DFT results

PBE+SOC predicts that rhombohedral ReW (R-3m) (at 16 GPa) (remark: doubtful: it includes the strain energy of another functional's geometry) has a H − H(CsCl-type) of 147.8 meV atom⁻¹.
DFT-LDA predicts that L10 FePd (P4/mmm) (at 1.5 GPa) (remark: doubtful: it includes the strain energy of another functional's geometry) has a H − H(CsCl-type) of -164.8 meV atom⁻¹.
LAK gives CuAu-I-type MnPt (under a pressure of 10 GPa, starting symmetry P4/mmm) (remark: doubtful: it includes the strain energy of another functional's geometry) a H − H(CsCl-type) of -11.64 meV atom⁻¹.